Computed values

Compound  Symmetry  Case  Theory  H–Zn separation averaged over 2 neighbours of the defect's hydrogen atom (64-site supercell, single-k-point sampling) [angstrom]  Cl–Zn separation averaged over 2 neighbours of the defect's chlorine atom (64-site supercell, single-k-point sampling) [angstrom]
zinc-blende ZnS  F-43m  Cl on S's site next to interstitial H, charge 0, C2v symmetry  PBEsol at r²SCAN's lattice  1.710  2.351